First-principles data

Q: What does PBE0-D3(BJ)//ωB97X-D3(BJ) give for gaseous n-Si4H10 (name: tetrasilane) (remark: not checked against measurements)?
A: The anion vertical detachment energy is 1.13 eV.

Task: estimate the PBE0-D3(BJ)//ωB97X-D3(BJ) result for gaseous YCl3(SMe2) (name: trichloro(dimethyl sulfide)yttrium) (remark: not checked against measurements; not a one-electron transition, so may not be a spectrum's first strong band).
Answer: anion vertical detachment energy (the anion is in loosely held pieces) 4.66 eV

Q: What does ωB97M-V//ωB97X-D3(BJ) give for gaseous RhHCl (name: chlorohydridorhodium) (remark: not checked against measurements; not a one-electron transition, so may not be a spectrum's first strong band)?
A: The anion vertical detachment energy is 3.08 eV.

Task: estimate the CCSD(T)//ωB97X-D3(BJ) result for gaseous ReF (name: rhenium monofluoride) (remark: not checked against measurements).
Answer: anion vertical detachment energy 1.73 eV

Task: estimate the CCSD(T)//ωB97X-D3(BJ) result for gaseous AlMe(OH2) (name: aqua(methyl)aluminium) (remark: not checked against measurements; more diffuse functions might bind the anion more; the ion is at best metastable).
Answer: anion vertical detachment energy (the anion is in loosely held pieces) 0.33 eV

Q: What does PBE0-D3(BJ)//ωB97X-D3(BJ) give for gaseous PhCOOH (name: benzoic acid) (remark: not checked against measurements)?
A: The anion vertical detachment energy is 0.51 eV.

Q: What does B2GP-PLYP-D3(BJ)//ωB97X-D3(BJ) give for gaseous MoOCl(NH2) (name: amidochlorooxomolybdenum) (remark: not checked against measurements)?
A: The anion vertical detachment energy is 1.57 eV.

Task: estimate the ωB97M-V//ωB97X-D3(BJ) result for gaseous Mo(NtBu)(NH2)2 (name: diamido(tert-butylimido)molybdenum) (remark: not checked against measurements).
Answer: anion vertical detachment energy 0.80 eV

Q: What does ωB97M-V//ωB97X-D3(BJ) give for gaseous Fe(O2CH) (name: (formato)iron) (remark: not checked against measurements)?
A: The anion vertical detachment energy is 1.54 eV.

Task: estimate the B2GP-PLYP-D3(BJ)//ωB97X-D3(BJ) result for gaseous VOF2 (name: difluorooxovanadium) (remark: not checked against measurements; spin-contaminated).
Answer: anion vertical detachment energy 3.21 eV

Task: estimate the ωB97M-V//ωB97X-D3(BJ) result for gaseous Fe(NO) (name: nitrosyliron) (remark: not checked against measurements; spin-contaminated).
Answer: anion vertical detachment energy 1.45 eV

Q: What does PBE0-D3(BJ)//ωB97X-D3(BJ) give for gaseous Ru(allyl)2 (name: bis(allyl)ruthenium) (remark: not checked against measurements)?
A: The anion vertical detachment energy is 1.16 eV.

Task: estimate the r²SCAN-D4//ωB97X-D3(BJ) result for gaseous FeH(CO)2 (name: dicarbonylhydridoiron) (remark: not checked against measurements).
Answer: anion vertical detachment energy 2.44 eV

Task: estimate the B2GP-PLYP-D3(BJ)//ωB97X-D3(BJ) result for gaseous WO (name: tungsten monoxide) (remark: not checked against measurements; includes a large, rough spin-orbit shift; spin-contaminated).
Answer: anion vertical detachment energy 0.93 eV

Q: What does PBE0-D3(BJ)//ωB97X-D3(BJ) give for gaseous SiH2(PMe3) (name: dihydrido(trimethylphosphine)silicon) (remark: not checked against measurements; the ion is at best metastable)?
A: The anion vertical detachment energy (the anion is in loosely held pieces) is 1.46 eV.

Q: What does B2GP-PLYP-D3(BJ)//ωB97X-D3(BJ) give for gaseous RuHCl (name: chlorohydridoruthenium) (remark: not checked against measurements)?
A: The anion vertical detachment energy is 2.35 eV.